First-principles data

r²SCAN predicts that NaCuPtO4 (space group Imma) has an absolute local spin moment on Cu including SOC of 0.97 μ_B.
r²SCAN gives Al1 Au8 Zn2 (space group C2/m) an Al NQCC (absolute value) of 7.67 MHz and a highest ν_NQR(Al) of 2.09 MHz.
HSE06 gives Ga1 P1 S1 Si1 (space group P3m1) a calculated smallest direct band-gap energy Eg,dir of 2.74 eV and a calculated band gap including spin-orbit coupling of 1.71 eV.
r²SCAN shifted to the HSE06 gap predicts that monoclinic rubidium tantalate has a n (λ = 589 nm, E at 18° to c) of 1.89, a refractive index at 589 nm in a direction 23° from the a axis of 1.90 and a refractive index along the b axis at 589 nm of 1.90.
r²SCAN gives Fe2 Ni1 Pt9 (space group P4/mmm) a formation enthalpy of -0.23 eV atom⁻¹.
r²SCAN shifted to the HSE06 gap predicts that F4 K2 O2 Te1 (space group I4/m) has a photon energy hν at the 1 per micron onset of direct absorption of 5.84 eV, a calculated absorption onset energy minus bandgap of 0.41 eV, a photon energy hν at the 10 per micron onset of direct absorption of 6.56 eV, a direct optical absorption coefficient α at λ = 589 nm of 0.00 per μm and an ideal solar conversion efficiency of a 0.5 micron thick PV cell without phonon-assisted absorption of 0.0 %.
r²SCAN gives vanadium diantimonide (space group I4/mcm) (remark: With all its spins parallel, the crystal lies 68 meV per spin above this order in r2SCAN, which is far less than in the model. So its spins don't follow the model, and none of these values can be relied on) an avg. spin mag. moment per V (own + induced) of 1.91 μ_B.
r²SCAN gives CoIr (space group C2/m) an intraband plasma frequency of 4.38 eV, an rms electron group velocity at EF of 3.03 ×10⁵ m/s, a resistivity–mean free path product (ρλ) of 8.93 ×10⁻¹⁶ Ω m², a lowest plasma frequency ωp of 2.92 eV, a maximum plasma frequency of 5.74 eV and a product of resistivity and electron mean free path along the most favourable axis of 5.72 ×10⁻¹⁶ Ω m².
r²SCAN gives SrCaMnS3 (space group Pnma) an electric field gradient Vzz at Sr of -3.71 ×10²¹ V/m², a (Vxx − Vyy)/Vzz at the Sr site of 0.04, a Sr NQCC (absolute value) of 27.4 MHz, a highest ν_NQR(Sr) of 4.56 MHz, an electric field gradient Vzz at Ca of -0.82 ×10²¹ V/m² and a (Vxx − Vyy)/Vzz at the Ca site of 0.80.
r²SCAN predicts that Ni2 Pt3 (space group P-1) has a C44 of 88.6 GPa, a C55 of 71.7 GPa, a C66 of 85.9 GPa, a C14 of -3.4 GPa, a C15 of -31.4 GPa and a C16 of 4.6 GPa.
r²SCAN+rVV10 shifted to the HSE06 gap predicts that As1 Ca1 La1 Te1 (space group R3m) has a calculated absorption onset energy minus bandgap of 0.68 eV, a photon energy hν at the 10 per micron onset of direct absorption of 2.11 eV, a direct optical absorption coefficient α at λ = 589 nm of 10 per μm and an ideal solar conversion efficiency of a 0.5 micron thick PV cell without phonon-assisted absorption of 13.7 %.
r²SCAN predicts that Al1 Au2 Pd8 (space group C2/m) has a density of electronic states at εF of 0.85 per eV per atom.
r²SCAN+rVV10 gives C6H12CaO12S2 (space group P-1) an electron band mass of 9.00 m_e.
r²SCAN gives Zr4CuAl2 (space group I4mm) a L* of 78, a CIELAB a* of 0.00, a CIELAB b* of 3 and a chroma C* of 3.
r²SCAN gives F6 Pu1 Rb1 Tl2 (space group P2_1/c) a μ_Pu of 4.37 μ_B.
r²SCAN+rVV10 predicts that I5 Zr1 (space group P-1) has a calculated min. direct gap (incl. SOC) of 1.13 eV.
r²SCAN+rVV10 predicts that vacancy-ordered double perovskite cesium hexachloroplatinate has an electron density-of-states effective mass of 1.7 m_e, a conduction band effective density of states Nc at 300 K of 5.7e+19 cm^-3, an energy of the next conduction band above the lowest one of 0.64 eV, a hole effective mass of 5.5 m_e, a mh* (DOS) of 16 m_e and an effective density of states in the valence band at 300 K of 1.6e+21 cm^-3.
r²SCAN gives Co2 Fe1 Ti3 (space group P-3m1) a ⟨q_Bader⟩(Ti) of 1.30 e, a ⟨q_Bader⟩(Fe) of -1.30 e and a ⟨q_Bader⟩(Co) of -1.30 e.
r²SCAN+rVV10 gives C16H12N2O2 (space group P-1) an electric field gradient Vzz at O of -13.8 ×10²¹ V/m², a (Vxx − Vyy)/Vzz at the O site of 0.49, an O NQCC (absolute value) of 8.56 MHz, a highest ν_NQR(O) of 2.46 MHz, an electric field gradient Vzz at N of -5.75 ×10²¹ V/m² and a (Vxx − Vyy)/Vzz at the N site of 0.18.
r²SCAN+U gives Ga1 Mn1 O6 Te1 (space group C2/c) an effective mass of electrons at an angle of 18° to [101] of 0.56 m_e, an effective mass of electrons at an angle of 14° to [10−1] of 2.6 m_e and an electron m* (∥ b) of 3.2 m_e.
r²SCAN predicts that Bi1 Nb1 Pd1 (space group I4/mmm) has an imaginary part of the interband dielectric function at 3 eV of 15 and an imaginary part of the interband dielectric function at 5 eV of 9.6.
r²SCAN+U predicts that MnPtGeO6 (space group P-31c) has a Ge NQCC (absolute value) of 3.73 MHz, a highest ν_NQR(Ge) of 0.621 MHz, an electric field gradient Vzz at O of -14.8 ×10²¹ V/m², a (Vxx − Vyy)/Vzz at the O site of 0.40, an O NQCC (absolute value) of 9.15 MHz and a highest ν_NQR(O) of 2.66 MHz.
r²SCAN gives In1 La2 Ni9 (space group Cmmm) a shortest Ni–Ni distance of 2.41 Å, a minimum nickel–indium bond distance d_min of 2.55 Å and a minimum lanthanum–nickel bond distance d_min of 2.82 Å.
r²SCAN+rVV10 gives Ge1 Mn1 Se3 Tl1 (space group P2_1/m) a calculated band gap including spin-orbit coupling of 0.00 eV.
r²SCAN+rVV10 predicts that Ge2 Pd1 Te4 (space group R-3m) has a ratio of absorption cross-section to particle volume for a small sphere suspended in water at wavelengths of 400 to 700 nm of 14 μm²/μm³ and a ratio of absorption cross-section to particle volume for a small sphere suspended in water at wavelengths of 700 to 1350 nm of 3.5 μm²/μm³.
r²SCAN+rVV10 gives C14H18CoN12O8 (space group P-1) a calculated smallest direct band-gap energy Eg,dir of 1.48 eV.
r²SCAN predicts that Al4 Au1 Ba2 In3 (space group P-4m2) has an intraband plasma frequency of 3.79 eV, an rms electron group velocity at EF of 6.25 ×10⁵ m/s, a resistivity–mean free path product (ρλ) of 23.1 ×10⁻¹⁶ Ω m², a lowest plasma frequency ωp of 2.42 eV, a maximum plasma frequency of 4.32 eV and a product of resistivity and electron mean free path along the most favourable axis of 18.5 ×10⁻¹⁶ Ω m².
r²SCAN gives Ga1 N2 S1 Ti4 (space group P-6m2) a N NQCC (absolute value) of 0.066 MHz, a highest ν_NQR(N) of 0.050 MHz, an electric field gradient Vzz at S of 3.54 ×10²¹ V/m², a (Vxx − Vyy)/Vzz at the S site of 0.00, a S NQCC (absolute value) of 5.94 MHz and a highest ν_NQR(S) of 2.97 MHz.
r²SCAN predicts that B2 W3 (space group P4/mbm) has a shortest B–B distance of 2.00 Å and a minimum tungsten–boron bond distance d_min of 2.36 Å.
r²SCAN gives Al2 N1 Ti6 (space group I4/mmm) a modulus of elasticity in shear of 51.3 GPa, an elastic modulus (E) of 138 GPa, a ν of 0.34, a ρ of 4.34 g/cm3, a bulk modulus of 143 GPa and an AU of 4.1.
r²SCAN predicts that Fe3 Zn5 (space group Cmmm) has a spectral width of the indefinite-permittivity range of 0.00 eV and a mean ε2 over 800–2500 nm (interband only, no Drude term) of 26.
r²SCAN+U+rVV10 predicts that Br4 Cl3 Mn2 Rb3 (space group Immm) has an electron m* (∥ b) of 0.50 m_e, an electron effective mass along the a axis of 0.60 m_e and an electron effective mass along [001] of 2.1 m_e.